aminated monoclinic HfO2(001), with 3.8 bridging NH2 and 3.8 bridging OH per nm², reaction [C6H6N]* + MoO2Cl2 → Cl* + [C6H6N]MoO2Cl at a full inhibitor layer of aniline (bound by aniline + NH2* → C6H6N* + NH3; 3.8 per nm²), less one molecule per cell,, 1.06 nm² cell by ωB97M-V//r2SCAN+rVV10 (remark: not checked against measurements; in the adsorbed product the ligand only bridges to the surface; the slab has a lower form) → reaction energy with the products still adsorbed, referenced to the separated reactants -1.50 eV